With DFT-r2SCAN, we obtain for Mn₂ZrS₄ (No. 91) a one-dimensional rms displacement of Mn atoms at 298 K of 0.111 Å, a one-dimensional rms displacement of Zr atoms at 298 K of 0.105 Å and a one-dimensional rms displacement of S atoms at 298 K of 0.100 Å. Calculations on SrCaMgBi₂ (No. 36) with r2SCAN+rVV10 yield a one-dimensional rms displacement of Sr atoms at 298 K of 0.128 Å, a one-dimensional rms displacement of Ca atoms at 298 K of 0.113 Å, a one-dimensional rms displacement of Mg atoms at 298 K of 0.118 Å and a one-dimensional rms displacement of Bi atoms at 298 K of 0.107 Å. Calculations on Sc2Se3 (C2/m) with DFT-r2SCAN yield a one-dimensional rms displacement of Sc atoms at 298 K of 0.093 Å and a one-dimensional rms displacement of Se atoms at 298 K of 0.088 Å. With r2SCAN+U, we obtain for SmCu₃Fe₄O₁₂ (No. 204) a one-dimensional rms displacement of Sm atoms at 298 K of 0.070 Å, a one-dimensional rms displacement of Cu atoms at 298 K of 0.060 Å, a one-dimensional rms displacement of Fe atoms at 298 K of 0.061 Å and a one-dimensional rms displacement of O atoms at 298 K of 0.072 Å. Calculations on LaO (lanthanum monoxide) (No. 70) with r2SCAN+rVV10 yield a one-dimensional rms displacement of La atoms at 298 K of 0.089 Å and a one-dimensional rms displacement of O atoms at 298 K of 0.100 Å. Calculations on CdSnF₆ (No. 148) with DFT-r2SCAN yield a one-dimensional rms displacement of Cd atoms at 298 K of 0.123 Å, a one-dimensional rms displacement of Sn atoms at 298 K of 0.111 Å and a one-dimensional rms displacement of F atoms at 298 K of 0.152 Å. With DFT-r2SCAN, we obtain for BaAg₂Hg₂O₄ (No. 125) a one-dimensional rms displacement of Ag atoms at 298 K of 0.144 Å, a one-dimensional rms displacement of Ba atoms at 298 K of 0.106 Å, a one-dimensional rms displacement of Hg atoms at 298 K of 0.106 Å and a one-dimensional rms displacement of O atoms at 298 K of 0.125 Å. Calculations on Li(O₂)₄ (No. 166) with r2SCAN+rVV10 yield a one-dimensional rms displacement of Li atoms at 298 K of 0.156 Å and a one-dimensional rms displacement of O atoms at 298 K of 0.165 Å. With r2SCAN+rVV10, we obtain for Sc₂GeBr₂ (No. 166) a one-dimensional rms displacement of Sc atoms at 298 K of 0.088 Å, a one-dimensional rms displacement of Ge atoms at 298 K of 0.081 Å and a one-dimensional rms displacement of Br atoms at 298 K of 0.101 Å. Calculations on MgZr₃N₄ (No. 139) with DFT-r2SCAN yield a one-dimensional rms displacement of Mg atoms at 298 K of 0.068 Å, a one-dimensional rms displacement of Zr atoms at 298 K of 0.052 Å and a one-dimensional rms displacement of N atoms at 298 K of 0.060 Å. With DFT-r2SCAN, we obtain for marcasite-type RuP2 (Pnnm) a one-dimensional rms displacement of Ru atoms at 298 K of 0.047 Å and a one-dimensional rms displacement of P atoms at 298 K of 0.057 Å. Calculations on TiFeRuSn (F-43m) with DFT-r2SCAN yield a one-dimensional rms displacement of Ti atoms at 298 K of 0.063 Å, a one-dimensional rms displacement of Fe atoms at 298 K of 0.063 Å, a one-dimensional rms displacement of Ru atoms at 298 K of 0.057 Å and a one-dimensional rms displacement of Sn atoms at 298 K of 0.059 Å. Calculations on LiSr₃As₂H (No. 62) with DFT-r2SCAN yield a one-dimensional rms displacement of Li atoms at 298 K of 0.127 Å, a one-dimensional rms displacement of Sr atoms at 298 K of 0.102 Å, a one-dimensional rms displacement of As atoms at 298 K of 0.095 Å and a one-dimensional rms displacement of H atoms at 298 K of 0.159 Å. With r2SCAN+U, we obtain for 1T-Li₂MnO₂ a one-dimensional rms displacement of Li atoms at 298 K of 0.096 Å, a one-dimensional rms displacement of Mn atoms at 298 K of 0.080 Å and a one-dimensional rms displacement of O atoms at 298 K of 0.078 Å. Calculations on NaCuO (I4/mmm) with DFT-r2SCAN yield a one-dimensional rms displacement of Na atoms at 298 K of 0.113 Å, a one-dimensional rms displacement of Cu atoms at 298 K of 0.106 Å and a one-dimensional rms displacement of O atoms at 298 K of 0.101 Å. Calculations on K₂ZnO₂ (No. 72) with DFT-r2SCAN yield a one-dimensional rms displacement of K atoms at 298 K of 0.153 Å, a one-dimensional rms displacement of Zn atoms at 298 K of 0.117 Å and a one-dimensional rms displacement of O atoms at 298 K of 0.125 Å. With r2SCAN+U, we obtain for Cs₂KMnF₆ (No. 139) a one-dimensional rms displacement of Cs atoms at 298 K of 0.134 Å, a one-dimensional rms displacement of K atoms at 298 K of 0.111 Å, a one-dimensional rms displacement of Mn atoms at 298 K of 0.095 Å and a one-dimensional rms displacement of F atoms at 298 K of 0.150 Å. Calculations on CuAl₃As₂Se₂ (No. 115) with DFT-r2SCAN yield a one-dimensional rms displacement of Cu atoms at 298 K of 0.131 Å, a one-dimensional rms displacement of Al atoms at 298 K of 0.094 Å, a one-dimensional rms displacement of As atoms at 298 K of 0.087 Å and a one-dimensional rms displacement of Se atoms at 298 K of 0.095 Å. Calculations on SrVSi2O6 (C2/c) with r2SCAN+U yield a one-dimensional rms displacement of Sr atoms at 298 K of 0.083 Å, a one-dimensional rms displacement of V atoms at 298 K of 0.065 Å, a one-dimensional rms displacement of Si atoms at 298 K of 0.062 Å and a one-dimensional rms displacement of O atoms at 298 K of 0.080 Å. With DFT-r2SCAN, we obtain for Tl₂SrO₄ (No. 62) a one-dimensional rms displacement of Tl atoms at 298 K of 0.077 Å, a one-dimensional rms displacement of Sr atoms at 298 K of 0.084 Å and a one-dimensional rms displacement of O atoms at 298 K of 0.093 Å. Calculations on HgZnS₂ (No. 33) with DFT-r2SCAN yield a one-dimensional rms displacement of Hg atoms at 298 K of 0.155 Å, a one-dimensional rms displacement of Zn atoms at 298 K of 0.117 Å and a one-dimensional rms displacement of S atoms at 298 K of 0.110 Å. With DFT-r2SCAN, we obtain for Mg₆Ni₁₆As₇ (No. 225) a one-dimensional rms displacement of Mg atoms at 298 K of 0.093 Å, a one-dimensional rms displacement of Ni atoms at 298 K of 0.085 Å and a one-dimensional rms displacement of As atoms at 298 K of 0.074 Å. Calculations on Fr₄RbHg₃F₁₂ (No. 229) with DFT-r2SCAN yield a one-dimensional rms displacement of Fr atoms at 298 K of 0.156 Å, a one-dimensional rms displacement of Rb atoms at 298 K of 0.114 Å, a one-dimensional rms displacement of Hg atoms at 298 K of 0.107 Å and a one-dimensional rms displacement of F atoms at 298 K of 0.193 Å. With r2SCAN+U, we obtain for ZnCo₃O₇ (No. 148) a one-dimensional rms displacement of Zn atoms at 298 K of 0.080 Å, a one-dimensional rms displacement of Co atoms at 298 K of 0.063 Å and a one-dimensional rms displacement of O atoms at 298 K of 0.076 Å. With DFT-r2SCAN, we obtain for Ti2Ga3 (P4/m) a one-dimensional rms displacement of Ti atoms at 298 K of 0.068 Å and a one-dimensional rms displacement of Ga atoms at 298 K of 0.077 Å. With DFT-r2SCAN, we obtain for Be₂Ge₂AsP₃ (No. 5) a one-dimensional rms displacement of Be atoms at 298 K of 0.087 Å, a one-dimensional rms displacement of Ge atoms at 298 K of 0.074 Å, a one-dimensional rms displacement of As atoms at 298 K of 0.074 Å and a one-dimensional rms displacement of P atoms at 298 K of 0.075 Å. With DFT-r2SCAN, we obtain for Bi2CrO6 (Aea2) a one-dimensional rms displacement of Bi atoms at 298 K of 0.100 Å, a one-dimensional rms displacement of Cr atoms at 298 K of 0.096 Å and a one-dimensional rms displacement of O atoms at 298 K of 0.129 Å. With DFT-r2SCAN, we obtain for Ti₂VC₂ (No. 12) a one-dimensional rms displacement of Ti atoms at 298 K of 0.054 Å, a one-dimensional rms displacement of V atoms at 298 K of 0.058 Å and a one-dimensional rms displacement of C atoms at 298 K of 0.060 Å. With r2SCAN+rVV10, we obtain for Sr5As4 (Cmce) a one-dimensional rms displacement of Sr atoms at 298 K of 0.105 Å and a one-dimensional rms displacement of As atoms at 298 K of 0.102 Å. With r2SCAN+U, we obtain for NiScF₅ (No. 15) a one-dimensional rms displacement of Ni atoms at 298 K of 0.072 Å, a one-dimensional rms displacement of Sc atoms at 298 K of 0.076 Å and a one-dimensional rms displacement of F atoms at 298 K of 0.117 Å. Calculations on potassium nitrate-IV with DFT-r2SCAN yield a one-dimensional rms displacement of K atoms at 298 K of 0.146 Å, a one-dimensional rms displacement of N atoms at 298 K of 0.133 Å and a one-dimensional rms displacement of O atoms at 298 K of 0.164 Å. With r2SCAN+U, we obtain for NiRuF₆ (No. 148) a one-dimensional rms displacement of Ni atoms at 298 K of 0.085 Å, a one-dimensional rms displacement of Ru atoms at 298 K of 0.077 Å and a one-dimensional rms displacement of F atoms at 298 K of 0.109 Å.